Calculated properties

At the PBE level, ordered Hf₁.₅Zr₀.₅VRe₃ (#156) shows a formation energy of -0.41 eV/atom. At the PBEsol level, ordered In₀.₅Al₀.₅As (#156) shows a volume of 25.5 Å³/atom. According to PBE+D3(BJ), WMoS3Te (P3m1) (under +3% of biaxial strain in the (0001) plane (on the ordered crystal's own axes)) has a calculated gap between filled and empty levels of 0.045 eV. At the PBEsol level, ordered YTa₀.₅Nb₀.₅O₄ (#5) shows a lattice constant a of 6.959 Å, a lattice constant b of 10.90 Å and a lattice constant c of 5.047 Å. According to r2SCAN, a sheet of SnBiInTe4 (R3m) (1 layer) (remark: doubtful) has an ionization potential of 4.93 eV. According to PBEsol, the (112̄0) B₂NP surface (#160) (7.3-Å-thick slab) (remark: doubtful: it includes the strain energy of another functional's geometry) has a surface energy of 0.75 J/m2. According to rev-vdW-DF2, a 2D sheet of GeIn₂Te₄ (#160) (2L) has a density of states within about 0.2 eV of the Fermi level of 0.266 states/eV per atom. According to r2SCAN, the (11-20) surface of AlBN2 (P3m1) (8.6 Å film) has an electron affinity of 2.20 eV. According to PBEsol, the (10-10) surface of NaSrAs (P-62m) (20.2 Å film) has an electron affinity of 2.29 eV. According to PBEsol, Ta₄Nb₂CN₂ (#1) has a volume of 13.3 Å³/atom. At the optB88-vdW level, the (001) surface of FeB-type TiSi (Pnma) (12.4 Å film) shows a density of states within about 0.2 eV of the Fermi level of 0.797 states/eV per atom. According to PET-OMat-S (machine-learned potential), CoNiGeSi (#25) (remark: doubtful: it relaxed to a cell whose proportions differ from the given one's by over 8%) has a volume of 12.3 Å³/atom. At the PET-MAD-S 1.6 (machine-learned potential) level, ordered Mg₂Si₀.₂₅Ge₀.₇₅ (#221) shows a volume of 21.4 Å³/atom. At the PET-OMat-S (machine-learned potential) level, the (112̄0) WC-type molybdenum monocarbide surface (8.8-Å-thick slab) shows a surface energy of 3.44 J/m2. According to PET-OMat-S (machine-learned potential), the (10-10) surface of CuTiSn (P63mc) (3.8 Å film) has a surface energy of 1.37 J/m2. According to MACE-MPA-0 (machine-learned potential), a neutral Si-on-Ge antisite (site 4 of 7) in SnGe7Si4 (P3m1) (48-atom cell, from the pure elements) has a formation energy of 0.07 eV. At the HSE06@PBE level, GeSe₂ (germanium(IV) selenide) (#122) shows a calculated widest gap near the Fermi level of 2.447 eV and a calculated gap between filled and empty levels of 2.447 eV. In experiments on GeSe2 (amorphous), the optical gap is 2.18 eV (298 K, Tauc gap). According to HSE06@PBE, the (010) ordered Al₀.₅Ga₀.₅P₀.₅As₀.₅ surface (#26) (20.4-Å-thick slab) has an electron affinity of 3.87 eV. At the PBEsol level, InGaSe2 (R3m) shows a calculated band gap of 0.25 eV. At the PBE level, the (100) surface of TiIrO4 (Cmmm) (6.4 Å film) (remark: doubtful: it includes the strain energy of another functional's geometry) shows a surface energy of 1.10 J/m2. At the HSE06@PBE level, the (010) ordered Mg₀.₆Zn₀.₄O surface (#71) (8.5-Å-thick slab) shows a calculated smallest direct gap of 4.202 eV. According to PET-OMat-S (machine-learned potential), PdPtCu6 (Fm-3m) has a bulk modulus of 164 GPa. According to PBE+D3(BJ), the (112̄0) In₂GaN₃ surface (#156) (5.1-Å-thick slab) (remark: doubtful: it includes the strain energy of another functional's geometry) has a surface energy of 1.63 J/m2. According to PW91, the (111) β-cobalt metal surface (16.0-Å-thick slab) has a density of states within about 0.2 eV of the Fermi level of 1.005 states/eV per atom, a spin polarisation near the Fermi level of -69.23 % and a largest spin moment on one atom of 1.734 μB.